DFT-LDA gives ZrO$_{2}$:Ti (12.5 cat%) in the monoclinic P21/c phase (in-plane lattice fixed to the polar phase's (111) plane at 0% biaxial strain, most stable orientation of this phase, one Zr$_{28}$Ti$_{4}$O$_{64}$ special quasirandom structure) (remark: not checked against measurements; the monoclinic phase is strongly distorted) an energy above the polar Pca2_1 film of 38.6 meV per formula unit.